DFT results

The band of the rock of CH3 bonded to C (mixed with the Hf-N stretch of N bonded to two C and Hf; symmetric N-C stretch of CH2 bonded to C and N; the 5th highest in wavenumber of 7 such; one mode per cell) at the reacting site after the step O-H* + Hf(NEt2)4 → O-Hf(NEt2)3* + HNEt2 on alpha-cristobalite SiO2 (101) surface carrying 4.9 × 10¹⁴ single silanols/cm² (1.6 nm² supercell) was studied in GGA-PBEsol (remark: not checked against measurements; the product may have lower forms; rough, from few k-points), where its integrated IR absorption intensity per cell, summed over both in-plane polarisations equals 21 km/mol.